First-principles data

r2SCAN meta-GGA predicts that Fe3Ni4H in I4/mmm has a volume of 9.9 Å³/atom. r2SCAN, without spin-orbit coupling, over all directions gives Sr₂Sb₂O₇ in #74 a conduction-band effective mass of 0.34 m₀. BSE on r2SCAN predicts that K2CN2 in C2/m has a C K-edge linear dichroism of 19.30 Mb and a BSE core-exciton binding energy of the first C K-edge peak of 3.3 eV. a photodiode's simulation (drift-diffusion, with HSE06's gap and carriers and r2SCAN+rVV10's spectrum) gives Cs₂Cu₂ZrSe₄ in #21 (remark: for evenly absorbed light, since the calculation absorbs none) a PD bandwidth of 2.84 GHz and a photodiode saturation current density of 916.8 A/cm². r2SCAN meta-GGA gives Mg2NF in I41/amd a B0 of 113 GPa. r2SCAN+rVV10 predicts that ZnInAlS₄ in #160 has a net magnetic moment μ of 0.00 μB/atom. r2SCAN with independent particles and HSE06's gap, at long wavelengths gives ZnGa₂GeN₄ in #121 a Δn(ω→0) in the IPA of 0.001 and a n(0) (IPA) of 2.23. Boltzmann equation in r2SCAN, with La's mass set to 45 gives La₃Al₅O₁₂ garnet (temperature: 300, grain: 20, mass of: La, mass: 45.0) a direction-averaged κL (20 nm grains, 300 K, r²SCAN phonon BTE, one element's mass changed) of 3.61 W m⁻¹ K⁻¹. r2SCAN+U predicts that CaFe3Si4O12 in P21 has a ΔHf of -2.70 eV per atom. r2SCAN meta-GGA predicts that ZnIn₄P₄S in #160 has a volume of 24.7 Å³/atom. r2SCAN meta-GGA predicts that HfNi₂ZnAl₄ in #139 has a mass density of 6.86 g/cm³, an energy relative to competing phases of 41 meV per atom, a cohesive energy of 4.47 eV per atom and a Fermi-level density of states of 0.38 per eV per atom. Boltzmann equation in PET-MAD, on a structure that the potential relaxed and DFT didn't gives CdSeO3 in Pnma (temperature: 300) a mean phonon thermal conductivity κph at 300 K from the Peierls-Boltzmann equation with a learned interatomic potential of 3.74 W m⁻¹ K⁻¹, a lattice thermal conductivity along the most conductive direction at 300 K from the Boltzmann transport equation with a machine-learned potential of 4.25 W m⁻¹ K⁻¹, a smallest eigenvalue of κ_lat (ML potential, phonon BTE, T = 300 K) of 3.25 W m⁻¹ K⁻¹, a max-to-min anisotropy ratio of the phonon thermal conductivity at 300 K from BTE calculations with a machine-learned force field of 1.31, an isotropic average of κl at 300 K in the absence of isotopic disorder (MLFF-based Boltzmann transport calculation) of 3.77 W m⁻¹ K⁻¹ and a MLIP-BTE average phonon linewidth normalized by frequency at 300 K of 3.45 %. r2SCAN meta-GGA predicts that Sr5Si2N6 in C2/c has a highest directional κL at 300 K (r2SCAN) of 1.94 W m⁻¹ K⁻¹. r2SCAN meta-GGA gives Sn₂Se₃ in #164 an intrinsic resistivity at 300 K of 121.5 μΩ-cm. r2SCAN meta-GGA predicts that HfVSi in #139 has a modulus of rigidity of 77 GPa and a Young's modulus of 198 GPa. r2SCAN meta-GGA gives Bi2Ga4O9 in P21212 a high-frequency dielectric constant ε∞ of 4.32, a lowest zone-center optical phonon frequency of 45 cm^-1, a highest zone-centre phonon wavenumber with the longitudinal-optical (LO) correction of 856 cm^-1 and a mean wavenumber of the polar vibrational modes of 138 cm^-1.